First-principles data

## dried amorphous SiO₂ surface exposing strained Si sites (free OH density 1.4 nm⁻²), reaction PCl3 → PCl2* + Cl* (opening one of the surface's Si-O bonds), surface cell area 1.45 nm², p = 10 Pa
transition-state theory on optB88-vdW//r2SCAN+rVV10 results
remark: r2SCAN+rVV10 missed its lab check on sticking probabilities; one patch of a glass that a learned potential made; the slab has a lower form
Arrhenius parameter Ea for the rate constant from the adsorbed state at 250 °C: 0.61 eV
log10[k(250 °C)/s⁻¹] for the adsorbed precursor state reacting: 5.5
log10 of the back-reaction rate constant in s⁻¹ at 250 °C: -0.7
log₁₀ of the forward reaction rate per surface site (s⁻¹) at 250 °C, back reaction ignored: 0.0